Within PBE+D3(BJ), Bi substituting for Cd (3-fold site) in Cd2PCl (P3m1) (8.33% Bi) is found to have a cell length a of 4.288 Å, a c-axis length of 7.124 Å, a mean dopant-site bond length (CN = 3) of 2.658 Å and an atomic volume change ΔΩ/Ω0 of 2.639 %.